First-principles data

AgPb<sub>15</sub>Zr<sub>16</sub>O<sub>48</sub> in R3, No. 146 / r²SCANh / V/N 14.3 A^3/atom
GdPdZn in P-62m, No. 189 / r²SCAN+rVV10 (remark: the magnetic order is undecided) / magnetic moment per atom 0.00 Bohr magnetons per atom
ZrP<sub>2</sub> (111) in Pnma, No. 62 / r²SCAN+rVV10 / vacuum work function 4.32 eV
orthorhombic BiTaO<sub>4</sub>, Ag interstitial defect / the study of a defect (r²SCAN, against HSE06's band edges) / mid-gap defect formation energy in the most favourable chemical-potential limit 2.49 eV / formation energy of the interstitial with the Fermi level at midgap, referenced to the pure element 2.49 eV
Rh<sub>6</sub>Pd<sub>5</sub> in P-1, No. 2 / r2SCAN meta-GGA (remark: the magnetic order is undecided) / magnetic moment per atom 0.26 Bohr magnetons per atom
Ba<sub>2</sub>GeSb<sub>2</sub> in P2<sub>1</sub>/c, No. 14 / HSE06 hybrid DFT / theoretical energy band gap 0.68 eV
SmGa (100) in Fm-3m, No. 225 / r2SCAN meta-GGA / E<sub>surf</sub> 0.82 J/m²
rutile-type CrO<sub>2</sub> / r2SCAN meta-GGA / calculated density 4.94 g/cm³ / atomization energy per atom 5.24 eV atom⁻¹ / DOS at the Fermi level 0.141 per eV per atom; vs observed: density = 4.9 g/cm³, cohesive energy = 5.16 eV per atom
Mn5O8 in C2/m, (31-1) surface / the study of adsorption in HSE06 (starting from r²SCAN's structures) / HSE06 adsorption energy of OH 1.05 eV
Mg<sub>5</sub>Au<sub>2</sub> in P6<sub>3</sub>/mmc, No. 194 / r2SCAN meta-GGA / magnetic moment per atom 0.00 Bohr magnetons per atom
W<sub>4</sub>Mo<sub>3</sub> in I4/mmm, No. 139 / r2SCAN meta-GGA / calculated density 15.35 g/cm³ / formation energy with respect to competing phases 6 meV per atom / atomization energy per atom 6.97 eV atom⁻¹ / DOS at the Fermi level 0.48 per eV per atom
ordered Ge<sub>0.125</sub>Si<sub>0.875</sub> in P-43m, No. 215 / r2SCAN meta-GGA / calculated density 2.73 g/cm³ / formation energy with respect to competing phases 4 meV per atom / atomization energy per atom 4.57 eV atom⁻¹
Rb<sub>4</sub>MgBr<sub>6</sub> in R-3c, No. 167 / r²SCAN+rVV10 / calculated density 3.66 g/cm³ / formation energy with respect to competing phases -9 meV per atom / atomization energy per atom 3.21 eV atom⁻¹
InSbO<sub>3</sub> in R-3, No. 148 / r²SCAN+rVV10 / calculated density 5.53 g/cm³ / formation energy with respect to competing phases 280 meV per atom / atomization energy per atom 4.17 eV atom⁻¹
InGa<sub>2</sub>N<sub>3</sub> in Cmc2<sub>1</sub>, No. 36 / r²SCAN+rVV10 / magnetic moment per atom 0.00 Bohr magnetons per atom
Hg<sub>2</sub>Ge<sub>2</sub>As<sub>3</sub>P in C2, No. 5 / HSE06 hybrid DFT / theoretical energy band gap 0.00 eV